First-principles data

- amorphous InGaZnO4, 96 O atoms, defect-free, quenched sample 4: LAK on r²SCAN geometries (remark: such values missed their lab check; a learned potential made the glass) mean absolute C_Q(¹⁷O) (all sites) 3.41 MHz, average absolute ¹⁷O NQCC (C_Q) across the 54 sites bonded to 3 metal cations 4.28 MHz, average absolute ¹⁷O NQCC (C_Q) across the 42 sites bonded to 4 metal cations 2.28 MHz